Compound & Space group & System & Method & Strain-induced change in total energy [meV atom⁻¹] & Average of the two in-plane principal stresses (tension taken as positive) [GPa] \\
\hline
TiTaNbCo9 & P4mm & +0.8% biaxial strain in the (100) plane & MACE-MPA-0 (machine-learned potential) & 1.317 & 2.164 \\